First-principles data

a-InGaZnO4, O atom (bonded to 3 In and 1 Ga; 3.26 Å from the defect) at interstitial H (charge +1; as a hydroxyl; nearest metals Zn at 2.5 Å, Zn at 2.5 Å, In at 2.6 Å, In at 2.8 Å and In at 3.1 Å); HSE06 on r2SCAN geometries (remark: such values missed their lab check; a learned potential made the glass; includes a lasting rearrangement of the glass); quadrupole coupling C_Q of ¹⁷O 3.07 MHz